Computed values

1. baddeleyite (zirconium oxide), zirconium self-interstitial (Zr_i), charge +1, spin 1/2, about C1 symmetry, nucleus: Zr with 7 O at 2.06 to 2.33 Å and 1 Zr at 2.57 Å, 2.57 Å from the atom with the most spin: PBEsol on HSE06 geometries (remark: hardly checked against measurements for such a metal; much of the isotropic part may be the PAW potential's error; the isotropic part is numerically unsure by about 3 MHz; the orbital term is left out, and may be large; the isotropic part lacks core polarization) ⁹¹Zr isotropic hyperfine coupling constant 7.75 MHz